Simulation summary

| crystal | space group | system | functional | remark | C$_{Q}$(¹⁴N) [MHz] |
|---|---|---|---|---|---|
| wurtzite AlN | P63mc | Sc on Al's site next to interstitial N, charge +2, spin 1/2, about Cs symmetry, nucleus: N with 4 Al at 1.84 to 1.91 Å, 3.02 Å from the atom with the most spin, mean of 2 alike | PBEsol on HSE06 geometries | the sign means little, as η is near 1 | -0.20 |